First-principles data

We ran r2SCAN on Sc_Si at the (110) APB in cubic silicon carbide in No. 216 (laterally displaced from the ideal structure, net charge -1 e (e > 0)) (remark: not checked against measurements; the reference site may not be converged) and found that its segregation energy at the site closest to the fault plane (negative = bound) is 0.792 eV and its minimum segregation energy among sites near the fault, negative if attractive is -0.488 eV.
When one antimony atom incorporated on the zirconium sublattice of ZrSi2 at 1.1 Å below the silicon-terminated (021) face (axes c < a < b, Sb relaxes off the site) is calculated with RPBE on rescaled rev-vdW-DF2 geometries (remark: the same calculation in rev-vdW-DF2 missed its lab check on pure metals; reference state: metastable, as a structure with a displaced host atom lies lower), the ΔE_seg (this site minus the equivalent site at 4.6 Å depth) is -1.98 eV.
When Co replacing Au at the coherent twin interface with (111) twin plane in cubic gold in No. 225 is calculated with r2SCAN (remark: not checked against measurements; an electronic state is unsure), the segregation energy at the site closest to the fault plane (negative = bound) is 0.067 eV and the minimum segregation energy among sites near the fault, negative if attractive is 0.012 eV.
We ran r2SCAN on Ge on Ti's site at the stacking fault on (001) in TiSi2 in Fddd (with a shift of 1/4[110], axes b < a < c) (remark: not checked against measurements) and found that its segregation energy at the site closest to the fault plane (negative = bound) is -0.295 eV and its minimum segregation energy among sites near the fault, negative if attractive is -0.296 eV.
We ran PBEsol on r2SCAN geometries on Be on In's site at the I1 stacking fault on (0001) in InN in P63mc (charge -1) (remark: not checked against measurements) and found that its dopant segregation energy at the site closest to the fault plane, taken from the side of the polar fault with the lower dopant energy, negative values meaning segregation is favored is 0.100 eV and its dopant segregation energy at the most favorable site near the fault, taken from the side of the polar fault with the lower dopant energy, negative values meaning segregation is favored is 0.006 eV.
When Sc replacing Ga at the I1 fault, (0001) plane, in hexagonal gallium(III) nitride in No. 186 (net charge 0 e) is calculated with HSE06 on r2SCAN geometries (remark: not checked against measurements), the segregation energy at the site closest to the fault plane (negative = bound) is 0.009 eV and the minimum segregation energy among sites near the fault, negative if attractive is 0.003 eV.
When Ge substituting for Si at the (110) stacking fault in tetragonal molybdenum disilicide in No. 139 (rigid-body shift (1/4)[1-11]) is calculated with RPBE on r2SCAN geometries (remark: not checked against measurements), the segregation energy at the site closest to the fault plane (negative = bound) is 0.055 eV and the minimum segregation energy among sites near the fault, negative if attractive is -0.003 eV.
When Cu substituting for Ti at the cation-centred (111) coherent twin boundary in cubic titanium mononitride in No. 225 is calculated with r2SCAN (remark: not checked against measurements; the reference site may not be converged), the segregation energy at the site closest to the fault plane (negative = bound) is 0.262 eV, the minimum segregation energy among sites near the fault, negative if attractive is 0.050 eV and the Δγ per 1% of sites (dilute random solution estimate) is 7.9 mJ/m².
When Ga replacing Zn at the coherent twin interface with (111) twin plane in cubic zinc(II) selenide in No. 216 (rotation-type twin, total supercell charge +1) is calculated with PBEsol on r2SCAN geometries (remark: not checked against measurements), the dopant segregation energy at the site closest to the fault plane, taken from the side of the polar fault with the lower dopant energy, negative values meaning segregation is favored is 0.005 eV and the dopant segregation energy at the most favorable site near the fault, taken from the side of the polar fault with the lower dopant energy, negative values meaning segregation is favored is -0.003 eV.
When W_Rh at the (110) APB in cubic rhodium aluminide in No. 221 (displacement vector 1/2[1-11], after lateral displacement from the ideal structure) is calculated with r2SCAN (remark: not checked against measurements; the reference site may not be converged; the guest's magnetic state differs between sites), the segregation energy at the site closest to the fault plane (negative = bound) is 0.005 eV.
When Co_W at the unstable stacking fault along the 1/2[11-1] slip path on (112) in cubic tungsten in No. 229 is calculated with r2SCAN (remark: not checked against measurements; the reference site may not be converged), the segregation energy at the site closest to the fault plane (negative = bound) is -0.797 eV.
We ran HSE06 on r2SCAN geometries on P replacing N at the coherent twin interface with (111) twin plane in cubic boron nitride in No. 216 (rotation-type twin, total supercell charge 0) (remark: not checked against measurements) and found that its segregation energy at the site closest to the fault plane (negative = bound) is -0.100 eV.
We ran PBEsol on r2SCAN geometries on Si on Al's site at the antiphase boundary on (110) in NiAl in Pm-3m (with a shift of 1/2[1-11], after sliding sideways from the ideal structure) (remark: not checked against measurements) and found that its segregation energy at the site closest to the fault plane (negative = bound) is -0.185 eV.
When Si-terminated MnP-type RhSi(011) with Ge substituted for one Rh atom 0.8 Å below the surface (indexed with b < a < c, Ge off-site after relaxation) is calculated with r2SCAN+rVV10 on rescaled rev-vdW-DF2 geometries (remark: the same calculation in rev-vdW-DF2 missed its lab check on pure metals; metastable, as the impurity lies lower away from the site; reference state: a whole plane shifted sideways, so it may depend on the slab's size; reference state: metastable, as a structure with a displaced host atom lies lower), the ΔE_seg (this site minus the equivalent site at 3.3 Å depth) is -0.91 eV.
We ran PBEsol on rescaled r2SCAN geometries (VASP) on Si on In's site at the intrinsic stacking fault on (111) in InAs in F-43m (charge +1) (remark: not checked against measurements; uncertain by about 0.005 eV from the potential step across the fault) and found that its dopant segregation energy at the site closest to the fault plane, taken from the side of the polar fault with the lower dopant energy, negative values meaning segregation is favored is 0.020 eV and its dopant segregation energy at the most favorable site near the fault, taken from the side of the polar fault with the lower dopant energy, negative values meaning segregation is favored is -0.008 eV.
When Li_Rh at the unstable stacking fault along the 1/6[11-2] slip path on (111) in cubic rhodium metal in No. 225 is calculated with RPBE on r2SCAN geometries (remark: not checked against measurements), the segregation energy at the site closest to the fault plane (negative = bound) is -0.110 eV.